HSE06 hybrid DFT run on monoclinic Ga2O3, Se on the O site (Se_{O}), charge +3, spin 1/2, on the O site with 3 Ga at a mean 1.91 Å, about C1 symmetry, nucleus: Se with 1 O at 1.78 Å and 3 Ga at 2.51 to 2.89 Å, part of the defect and with the most spin (remark: this charge is never the stable one; the isotropic part lacks core polarization; in a test radical the isotropic part was over 25% off the all-electron value) finished: principal ⁷⁷Se hyperfine coupling constant (smallest in magnitude) = -309 MHz, intermediate-magnitude principal value of the ⁷⁷Se hyperfine tensor = -316 MHz, principal value of A(⁷⁷Se) with the largest magnitude = 770 MHz